DFT-LDA predicts that the (111) surface plane of Cs2TcBr6 (Fm-3m) (12.1 Å thick film) has a density of states within about 0.2 eV of the Fermi level of 1.541 states/eV per atom.
r2SCAN meta-GGA predicts that Ta3Mo4 (R-3m) has a density of states within about 0.2 eV of the Fermi level of 0.460 states/eV per atom.
DFT (PBEsol) gives the (11-20) surface plane of WMo2Ru3 (P-6m2) (5.5 Å thick film) a density of states within about 0.2 eV of the Fermi level of 1.102 states/eV per atom.
HSE03 gives a (110)-cut slab of Sc4Ru3Si (~9 Å thick, indexed on the ordered crystal's axes) a density of states within about 0.2 eV of the Fermi level of 0.608 states/eV per atom.
HSE06 hybrid DFT predicts that the (010) surface plane of Au2Ag7Ga2 (C2/m) (8.0 Å thick film) (remark: doubtful) has a density of states within about 0.2 eV of the Fermi level of 0.291 states/eV per atom.
r2SCAN meta-GGA predicts that the (110) surface of HfV2P (Cmcm) (12.6 Å film) has a density of states within about 0.2 eV of the Fermi level of 0.633 states/eV per atom.
r²SCAN+SOC gives the (110) surface plane of LuAlSi (Cmcm) (14.7 Å thick film) a density of states within about 0.2 eV of the Fermi level of 0.384 states/eV per atom.
HSE06 hybrid DFT predicts that YZrAs (P4/nmm) has a density of states within about 0.2 eV of the Fermi level of 0.695 states/eV per atom.
OFR2 gives a (100)-cut slab of Sc5HfN4 (roughly 13 angstroms thick, using the ordered phase's crystallographic axes, outermost scandium atoms replaced by bismuth) a density of states within about 0.2 eV of the Fermi level of 0.217 states/eV per atom.
DFT (PBEsol) gives the (100) surface plane of CaCo2SiP (I4mm) (7.6 Å thick film) a density of states within about 0.2 eV of the Fermi level of 0.789 states/eV per atom.
r2SCAN meta-GGA predicts that a (110)-cut slab of MoO2 (roughly 10 angstroms thick) has a density of states within about 0.2 eV of the Fermi level of 0.379 states/eV per atom.
HSE06 hybrid DFT predicts that the (100) surface plane of WMo2Al8 (C2/m) (4.5 Å thick film) has a density of states within about 0.2 eV of the Fermi level of 0.335 states/eV per atom.
HSE06 hybrid DFT predicts that the (100) surface plane of YScAs (P4/nmm) (4.1 Å thick film) has a density of states within about 0.2 eV of the Fermi level of 0.886 states/eV per atom.
DFT-LDA gives a (11-20)-cut slab of NiSn (roughly 14 angstroms thick) a density of states within about 0.2 eV of the Fermi level of 0.561 states/eV per atom.
r2SCAN meta-GGA predicts that FeCo5Al4 (P4/mmm) has a density of states within about 0.2 eV of the Fermi level of 0.264 states/eV per atom, a spin polarisation near the Fermi level of 34.50 %, a shear modulus (Hill average) of 66.63 GPa, a Young's modulus (Hill average) of 175.6 GPa, an elastic constant C11 of 254.3 GPa and an elastic constant C12 of 81.11 GPa.
rev-vdW-DF2 gives the (110) surface plane of Nb2W2Mo (Fmm2) (9.1 Å thick film) a density of states within about 0.2 eV of the Fermi level of 0.838 states/eV per atom.
DFT (PBEsol) predicts that the (110) surface plane of Pb6S5 (C2/m) (11.8 Å thick film) has a density of states within about 0.2 eV of the Fermi level of 0.264 states/eV per atom.
HSE06 hybrid DFT predicts that the (10-11) surface plane of Ir4Ni (R-3m) (9.3 Å thick film) has a density of states within about 0.2 eV of the Fermi level of 0.868 states/eV per atom.
r2SCAN meta-GGA gives the (11-20) surface plane of Sc2SnN (R-3m) (4.9 Å thick film) a density of states within about 0.2 eV of the Fermi level of 0.939 states/eV per atom.
DFT (PBEsol) gives the (100) surface plane of CaRuNiSi2 (I-4m2) (5.9 Å thick film) a density of states within about 0.2 eV of the Fermi level of 0.647 states/eV per atom.
r²SCAN+SOC gives Ca8Rh (Fm-3m) (remark: doubtful) a density of states within about 0.2 eV of the Fermi level of 0.742 states/eV per atom.
WC gives the (10-10) surface plane of ReB2-type RuB2 (P63/mmc) (10.0 Å thick film) (remark: doubtful) a density of states within about 0.2 eV of the Fermi level of 0.375 states/eV per atom.
r2SCAN meta-GGA predicts that a (100)-cut slab of Ta2WTiC4 (thickness ≈ 9 Å, Hf substituted for the outermost Ti) has a density of states within about 0.2 eV of the Fermi level of 0.385 states/eV per atom.
HSE06 hybrid DFT gives IrCo2 (P-6m2) (remark: not the ground state) a density of states within about 0.2 eV of the Fermi level of 0.379 states/eV per atom.